Compound; Space group; Case; Functional; Remark; Result
Au₆Al; #148; -; optB86b-vdW; -; density of electronic states g(E) within roughly 0.2 eV on either side of the Fermi level 0.333 states/eV per atom
Ga₄BN₄As; #160; under an applied pressure of 1 GPa; r2SCAN meta-GGA; -; density of electronic states g(E) within roughly 0.2 eV on either side of the Fermi level 0.111 states/eV per atom
Mg₂NiCu₃; #166; -; DFT (PBEsol); -; density of electronic states g(E) within roughly 0.2 eV on either side of the Fermi level 0.354 states/eV per atom
Nb₆Re; #148; -; vdW-DF-cx; -; density of electronic states g(E) within roughly 0.2 eV on either side of the Fermi level 0.951 states/eV per atom
PuIr₃B₂; #191; +2.4% (0001) biaxial strain; DFT (PBEsol); -; "density of electronic states g(E) within roughly 0.2 eV on either side of the Fermi level 1.035 states/eV per atom; spin polarisation near the Fermi level 88.55 %; largest atomic spin magnetic moment 4.814 μ_B; ΔE vs. the undeformed cell 20.86 meV atom⁻¹; average of the two in-plane principal stresses (tension taken as positive) 10.43 GPa"
CrC; #63; in the CrB lattice; r2SCAN meta-GGA; -; "density of electronic states g(E) within roughly 0.2 eV on either side of the Fermi level 0.711 states/eV per atom; average band velocity magnitude at EF 3.314 10⁵ m/s"
CoAgAl2; Fm-3m; -; r2SCAN meta-GGA; -; "density of electronic states g(E) within roughly 0.2 eV on either side of the Fermi level 0.564 states/eV per atom; average band velocity magnitude at EF 5.310 10⁵ m/s"
PtCu₅Al₄; #156; -; BLYP; doubtful; density of electronic states g(E) within roughly 0.2 eV on either side of the Fermi level 0.297 states/eV per atom
SnPdTe₃Se; #156; -; r2SCAN meta-GGA; -; density of electronic states g(E) within roughly 0.2 eV on either side of the Fermi level 0.384 states/eV per atom
CoPtCu₃Al₃; #99; -; MS2; -; "density of electronic states g(E) within roughly 0.2 eV on either side of the Fermi level 0.265 states/eV per atom; spin polarisation near the Fermi level 12.45 %; largest atomic spin magnetic moment 0.850 μ_B"
CrFe₅Al₄; #123; -; AM05; -; "density of electronic states g(E) within roughly 0.2 eV on either side of the Fermi level 1.156 states/eV per atom; spin polarisation near the Fermi level 3.95 %; largest atomic spin magnetic moment 0.655 μ_B"
ZrTe2; P63mc; -; r2SCAN+D3(BJ); -; "density of electronic states g(E) within roughly 0.2 eV on either side of the Fermi level 0.255 states/eV per atom; Voigt–Reuss–Hill shear modulus 15.76 GPa; VRH Young's modulus 39.14 GPa; elastic modulus C11 71.16 GPa; elastic modulus C12 14.90 GPa; elastic modulus C13 9.34 GPa"
Ti₃Co₃GeSi₂; #174; -1.5% uniaxial strain parallel to [0001]; r2SCAN meta-GGA; -; "density of electronic states g(E) within roughly 0.2 eV on either side of the Fermi level 0.740 states/eV per atom; ΔE vs. the undeformed cell 2.161 meV atom⁻¹; uniaxial stress σ (positive in tension) -3.180 GPa"
infinite-layer SrCuO₂; -; +1.5% uniaxial deformation along [001], cell otherwise fixed; optB88-vdW; -; "density of electronic states g(E) within roughly 0.2 eV on either side of the Fermi level 0.174 states/eV per atom; average band velocity magnitude at EF 6.939 10⁵ m/s"
Ni₂CoCuIn₂; #156; biaxially strained by +3% in the (0001) plane, cell otherwise fixed; TM; -; "density of electronic states g(E) within roughly 0.2 eV on either side of the Fermi level 0.553 states/eV per atom; spin polarisation near the Fermi level -16.21 %; largest atomic spin magnetic moment 1.268 μ_B"
Y₂Ga₂Se; #166; +3% (0001) biaxial strain; DFT (PBEsol); -; "density of electronic states g(E) within roughly 0.2 eV on either side of the Fermi level 0.269 states/eV per atom; ΔE vs. the undeformed cell 19.44 meV atom⁻¹; average of the two in-plane principal stresses (tension taken as positive) 4.713 GPa"
Ta2Pb; I4/mmm; -; HSE06 hybrid DFT; -; "density of electronic states g(E) within roughly 0.2 eV on either side of the Fermi level 0.295 states/eV per atom; average band velocity magnitude at EF 6.202 10⁵ m/s; Voigt–Reuss–Hill shear modulus 85.49 GPa; VRH Young's modulus 218.7 GPa; elastic modulus C11 257.3 GPa; elastic modulus C12 138.8 GPa"
Y₂Co₅P₂; #123; biaxially strained by +3% in the (001) plane, cell otherwise fixed; MGGAC; -; "density of electronic states g(E) within roughly 0.2 eV on either side of the Fermi level 0.629 states/eV per atom; spin polarisation near the Fermi level -50.33 %; largest atomic spin magnetic moment 1.603 μ_B"
In₃AlN₂As₂; #6; in the Ga₃AlN₂As₂ lattice; TASK; -; density of electronic states g(E) within roughly 0.2 eV on either side of the Fermi level 0.102 states/eV per atom
TiS; P-6m2; +1.6% biaxial strain in the (11-20) plane; GFN1-xTB (tight binding); -; "density of electronic states g(E) within roughly 0.2 eV on either side of the Fermi level 2.282 states/eV per atom; average band velocity magnitude at EF 0.584 10⁵ m/s; average of the two in-plane principal stresses (tension taken as positive) 2.804 GPa"
RhLi₇; #225; -; r2SCAN meta-GGA; -; density of electronic states g(E) within roughly 0.2 eV on either side of the Fermi level 0.366 states/eV per atom
PtCu₃Al₆; #156; -1.2% (0001) biaxial strain; BEEF-vdW; -; "density of electronic states g(E) within roughly 0.2 eV on either side of the Fermi level 0.291 states/eV per atom; ΔE vs. the undeformed cell 3.415 meV atom⁻¹; average of the two in-plane principal stresses (tension taken as positive) -2.945 GPa"
BaMg₂LaCo; #123; -; DFT (PBEsol); -; "density of electronic states g(E) within roughly 0.2 eV on either side of the Fermi level 0.761 states/eV per atom; Voigt–Reuss–Hill shear modulus 22.54 GPa; VRH Young's modulus 56.34 GPa; elastic modulus C11 76.00 GPa; elastic modulus C12 2.76 GPa; elastic modulus C13 21.09 GPa"
Au4AgGa; Cmmm; -; r2SCAN meta-GGA; -; "density of electronic states g(E) within roughly 0.2 eV on either side of the Fermi level 0.296 states/eV per atom; Voigt–Reuss–Hill shear modulus 18.48 GPa; VRH Young's modulus 52.95 GPa; Poisson's ratio (Voigt–Reuss–Hill average) 0.433; polycrystalline P-wave velocity 3.169 km s⁻¹; transverse sound velocity vt of the polycrystalline aggregate 1.090 km s⁻¹"